Calculated properties

wurtzite BeO in P63mc, -1% biaxial strain in the (10-10) plane | DFT-r2SCAN | energy difference ΔE with respect to the unstrained lattice: 2.264 meV atom⁻¹ | average in-plane stress (tensile positive): -5.376 GPa
PdPtB2 in I-4m2, no. 119, at p = 4.5 GPa | DFT (LDA) | average volume per atom: 12.8 A^3/atom
Cd5Be3Se4Te4 in R3m, no. 160 | DFT-HSE06 | theoretical bandgap energy: 1.06 eV
SnHgSeTe in P-6m2, no. 187 | optB88-vdW | DOS within ~0.2 eV of EF: 0.153 states/eV per atom
LiCuGa2Se2S2 in C2, -2.4% biaxial strain in the (010) plane | DFT-HSE06 | theoretical Eg^dir: 2.523 eV | energy difference ΔE with respect to the unstrained lattice: 5.502 meV atom⁻¹ | average in-plane stress (tensile positive): -1.808 GPa
Rb2ZnCl4 in I4/mmm, no. 139 | AM05 (remark: doubtful) | hole conductivity effective mass (directional harmonic mean): 2.658 m_e
CaAg2GaGe in I4mm, no. 107, using the SrAg2GaGe cell parameters | DFT-PBEsol (remark: without LO-TO splitting) | highest phonon wavenumber at q = 0 (without LO–TO splitting): 220 cm⁻¹
SrTiPt2Ga in I-4m2, no. 119 | LAK | DOS within ~0.2 eV of EF: 0.904 states/eV per atom